Simulation summary

Compound & Symmetry & System & Method & Remark & Result \\
\hline
pair of neutral Ne and Na atoms in vacuum & - & pair energy minus the sum of the isolated-atom energies, lowest state found & scalar-relativistic ωB97M-V & not checked against measurements & pair interaction energy at an interatomic distance of 0.8 Å 83.19 eV; pair interaction energy at an interatomic distance of 0.9 Å 56.34 eV; pair interaction energy at an interatomic distance of 1 Å 35.11 eV; pair interaction energy at an interatomic distance of 1.1 Å 21.56 eV; pair interaction energy at an interatomic distance of 1.2 Å 13.26 eV; pair interaction energy at an interatomic distance of 1.3 Å 8.189 eV \\
reaction of HCl with In(OH)$_2$(H$_2$O)–NH$_2$ (model compound for InN) that cleaves the In–N linkage in aqueous solution & - & extra explicit H2O: 3, etchant: 1 mol/L, preassociated, pathway: metal binds incoming ligand first & ωB97M-V/C-PCM//B3LYP-D4 & this method missed its lab check; includes the metal's uptake of water; the metal may hold too few waters & G$_{rel}$ of the reactant complex (RC) at 25 °C, with the infinitely separated reactants set to zero -59.9 kJ mol⁻¹; Gibbs free energy of the first transition state (In-Cl bond formation) relative to the separated reactants at 25 °C -63.9 kJ mol⁻¹; Gibbs energy with respect to the infinitely separated reactants of the intermediate with the bond intact and a new group other than water coordinated to the metal at 25 °C -91.9 kJ mol⁻¹; ΔG of TS2 vs. separated reactants (In–N cleavage, 25 °C) -42.7 kJ mol⁻¹; ΔG of the product complex vs. separated reactants (25 °C) -68.9 kJ mol⁻¹ \\
ScRh3B & Pm-3m & r2SCAN structure & HSE06 + Boltzmann transport with a constant relaxation time & the same calculation in r2SCAN missed its lab check on Hall coefficients for a constant mean free path & ordinary Hall coefficient for ω$_{cτ}$ ≪ 1 at 295 K (R$_H$ < 0 for electrons) 1.91 ×10⁻¹⁰ m³/C \\
the gas-phase dissociative ionization e⁻ + BMeBr2 → BMeBr⁺ + Br + 2 e⁻ & - & - & PBE0-D3(BJ)//ωB97X-D3(BJ) & not checked against measurements & thermochemical threshold E$_{th}$(0 K) 11.04 eV \\